First-principles data

The etch step (*Si)2(*SiF)SiF + NF3(g) → (*Si)(*SiF)SiF2 + *Si(NF2) (NF3 breaking the Si-Si back bond) on Si(100)-(2×1), with one F on each dimer atom (1.18 nm² cell) was studied in r²SCAN+rVV10 (remark: this method missed its lab check on barriers; a lower path may exist; other bonds change too), where its ΔE‡ relative to the adsorbed reactants equals 0.50 eV, its transition state energy E$_{TS}$ referenced to the free reactants equals 0.22 eV, its activation energy of the reverse reaction equals 2.12 eV and its overall forward barrier (maximum energy rise between any two states in reaction order) equals 0.50 eV.
Within HSE06 on r²SCAN geometries, an In atom (bonded to 6 O at 2.10 to 2.26 Å) in amorphous indium-gallium oxide (3:1 In:Ga) (defect-free, quenched sample 7) (remark: such values missed their lab check, which had only other elements; a learned potential made the glass; the sign means little, as η is near 1) is found to have an indium-115 quadrupolar coupling C_Q of -83 MHz.
Within r²SCAN+rVV10 + harmonic transition-state theory on rescaled r²SCAN geometries and vibrations, migration of the F interstitial in Ta$_5$N$_6$ in P6$_3$/mcm (in the fastest direction, along [001]) (remark: not checked against measurements; the real crystal is probably full of vacancies, unlike this ideal one; one saddle of the network is mostly a move of host atoms, with an assumed prefactor; most of the impurity would be trapped at vacancies, so a measured diffusivity would be lower) is found to have a log₁₀ D (D in m²/s) at 100 °C of -41.0, a log₁₀ D (D in m²/s) at 400 °C of -25.8, a log₁₀ D (D in m²/s) at 800 °C of -18.7, a diffusion activation energy Q (from the slope of the Arrhenius plot at 400 °C) of 2.53 eV and a base-10 logarithm of the Arrhenius prefactor for diffusion in m²/s at 400 °C of -6.9.
Within r²SCAN+rVV10, the reaction P=O + HCl → P(Cl)-OH of one molecule with one P=O bond in borophosphosilicate glass (Si$_{28}$B$_6$P$_4$O$_{75}$, B:P:Si = 3:2:14) (at one 1.45 Å bond picked for a low transition state, with the attacked P bonded to 4 O, and the double bond's O to 1 P) (remark: the glass is a bond-switching model) is found to have a ZPE correction to the energy of the unreacted molecule next to the bond (relative to the free gas and bare glass) of 0.06 eV and a zero-point contribution to the energy of reaction (referenced to the isolated molecule and pristine glass) of 0.16 eV.